{"compound": "ZrCrB", "space_group": "P4/nmm", "system": "(001) surface, 13.4 Å film", "method": "rev-vdW-DF2", "near-Fermi-level density of states (DOS, window half-width ≈ 0.2 eV) [states/eV per atom]": 0.741}
{"compound": "CaTi2Ir3", "space_group": "P4/mmm", "method": "OFR2", "near-Fermi-level density of states (DOS, window half-width ≈ 0.2 eV) [states/eV per atom]": 0.523}
{"compound": "ordered Ba0.5Sr0.5", "space_group": "P-3m1, No. 164", "system": "(10-10)-oriented surface, 11.0 Å thick layer", "method": "r²SCAN+SOC", "remark": "doubtful", "near-Fermi-level density of states (DOS, window half-width ≈ 0.2 eV) [states/eV per atom]": 1.716}
{"compound": "PtCu6", "space_group": "R-3m, No. 166", "system": "(10-11)-oriented surface, 6.9 Å thick layer", "method": "optB88-vdW", "near-Fermi-level density of states (DOS, window half-width ≈ 0.2 eV) [states/eV per atom]": 0.322}
{"compound": "Y2NiIn", "space_group": "P4/mmm, No. 123", "method": "DFT (r2SCAN)", "near-Fermi-level density of states (DOS, window half-width ≈ 0.2 eV) [states/eV per atom]": 0.544}
{"compound": "RhTeS2", "space_group": "R-3m, No. 166", "method": "hybrid DFT (HSE06)", "near-Fermi-level density of states (DOS, window half-width ≈ 0.2 eV) [states/eV per atom]": 0.247, "average Fermi velocity [10⁵ m/s]": 7.213}
{"compound": "Pd4AuCu", "space_group": "P4/mmm, No. 123", "method": "DFT-LDA", "near-Fermi-level density of states (DOS, window half-width ≈ 0.2 eV) [states/eV per atom]": 1.352}
{"compound": "Mg4Pt2GaGe", "system": "(11-20) film, about 11 Å thick (on the ordered crystal's own axes)", "method": "DFT (PBEsol)", "remark": "doubtful", "near-Fermi-level density of states (DOS, window half-width ≈ 0.2 eV) [states/eV per atom]": 0.399}
{"compound": "rock-salt YSb", "system": "(001)-oriented surface, 12.2 Å thick layer", "method": "HSE12", "near-Fermi-level density of states (DOS, window half-width ≈ 0.2 eV) [states/eV per atom]": 0.037}
{"compound": "LaZn2GaAl", "space_group": "Imm2", "method": "r²SCAN+SOC", "near-Fermi-level density of states (DOS, window half-width ≈ 0.2 eV) [states/eV per atom]": 0.273}
{"compound": "InSn2Se4", "space_group": "I-42d", "system": "(110) surface, 3.5 Å film", "method": "hybrid DFT (HSE06)", "near-Fermi-level density of states (DOS, window half-width ≈ 0.2 eV) [states/eV per atom]": 0.270}
{"compound": "Zr4PtCu", "space_group": "P4/mmm, No. 123", "method": "MS-B86bl", "near-Fermi-level density of states (DOS, window half-width ≈ 0.2 eV) [states/eV per atom]": 0.632}